Calculations on AsS$_2$ (P$\bar{3}$m1) with RPA@r2SCAN (remark: doubtful: it includes the strain energy of another functional's geometry) yield an energy per atom referenced to the C2/m structure of 103.0 meV atom⁻¹.

Calculations on rutile GeO$_2$ (P4$_2$/mnm) with SevenNet-l3i5 (machine-learned potential) yield an energy per atom referenced to the C2/m structure of -32.49 meV atom⁻¹.

With PBEsol+SOC, we obtain for MoP$_2$ (Pa$\bar{3}$) (remark: doubtful: it includes the strain energy of another functional's geometry) an energy per atom referenced to the C2/m structure of 849.9 meV atom⁻¹.

With LDA, we obtain for NbAs2 (Pa-3) (remark: doubtful: it includes the strain energy of another functional's geometry) an energy per atom referenced to the C2/m structure of 780.6 meV atom⁻¹.

With LDA, we obtain for Fe$_2$S$_3$ (P$\bar{3}$1c) (remark: doubtful: it includes the strain energy of another functional's geometry) an energy per atom referenced to the C2/m structure of -169.1 meV atom⁻¹.

Calculations on SbS$_2$ (C2/m) (relaxed from C2) with PET-OMAD-S (machine-learned potential) (remark: doubtful: it includes the strain energy of another functional's geometry) yield an energy per atom referenced to the C2/m structure of -0.15 meV atom⁻¹.

With SevenNet-0 (machine-learned potential), we obtain for NaSbS$_2$ (P4/mmm) an energy per atom referenced to the C2/m structure of 96.19 meV atom⁻¹.

With PBEsol+D3(BJ), we obtain for AsSb (P2$_1$/m) (remark: doubtful: it includes the strain energy of another functional's geometry) an energy per atom referenced to the C2/m structure of 155.6 meV atom⁻¹.

Calculations on stishovite (SiO2) (P42/mnm) with BKS (force field) yield an energy per atom referenced to the C2/m structure of -76.20 meV atom⁻¹.

With AM05, we obtain for Nb$_3$Cr (Immm) (remark: doubtful: it includes the strain energy of another functional's geometry) an energy per atom referenced to the C2/m structure of -0.65 meV atom⁻¹.